compound & space group & case & method & work function [eV] & observed \\
\hline
AlWMo & No. 107 & (100) facet, film thickness 8.1 Å & PBEsol & 4.17 & - \\
alpha-ZrSi & - & (010) facet, film thickness 7.5 Å & PBEsol & 3.60 & - \\
rock-salt InAs & No. 225 & (001) facet, film thickness 16.9 Å & PW91 & 4.55 & InAs (F-43m): work function 4.55 eV (300 K, photoelectric emission) \\
InAl6 & C2/m & (100) surface, 9.4 Å film & PBE+D2 & 4.07 & - \\
RuCuAl$_4$ & No. 97 & (100) facet, film thickness 11.9 Å & r2SCAN & 4.27 & - \\
CaCo$_2$As$_2$ & No. 139 & (101) facet, film thickness 11.0 Å & PBEsol & 4.61 & - \\
Co$_2$NiSi$_6$ & No. 164 & (11-20) facet, film thickness 7.6 Å & PBE & 4.97 & - \\
PtSi$_4$ & No. 125 & (101) facet, film thickness 3.6 Å & PBE & 4.36 & - \\